Calculated properties

We ran r2SCAN on an O atom (bonded to 2 Ga and 1 Zn; 3.83 Å from the defect) at an O vacancy (charge 0; the missing O was bonded to 2 Ga and 1 Zn; nearest metals Ga at 1.5 Å, Ga at 1.6 Å, Zn at 1.9 Å, Ga at 3.5 Å and Zn at 3.5 Å) in In-Ga-Zn oxide (amorphous, 1:3:2 metal atomic ratio) (remark: not checked against measurements; a learned potential made the glass; with the core hole its sign may differ) and found that its initial-state O 1s binding-energy shift (relative to its element's mean in the defect-free film) is 0.02 eV and its initial-state O 1s binding-energy shift (relative to the same atom without the defect) is 0.00 eV.
We ran r2SCAN on an O atom (bonded to 4 In; 3.64 Å from the defect) at interstitial H (charge +1; as a hydroxyl; nearest metals In at 2.8 Å, Zn at 2.8 Å, In at 2.9 Å, Ga at 3.4 Å and In at 3.7 Å) in In-Ga-Zn oxide (amorphous, 10:1:1 metal atomic ratio) (remark: not checked against measurements; a learned potential made the glass; includes a lasting rearrangement of the glass; without the cell's charged background, about 0.2 eV higher per unit of positive charge; with the core hole its sign may differ) and found that its initial-state O 1s binding-energy shift (relative to its element's mean in the defect-free film) is 0.00 eV and its initial-state O 1s binding-energy shift (relative to the same atom without the defect) is 0.26 eV.